Within r²SCAN, diffusion of the pair of substitutional Si and a vacancy on Ni sites along the Σ3 (111)[1-10] symmetric tilt grain boundary in CsCl-type NiAl (remark: not checked against measurements; the defect's lowest form includes an antisite, and might come apart) is found to have a point-defect segregation energy from bulk NiAl (negative if exothermic) of -1.29 eV.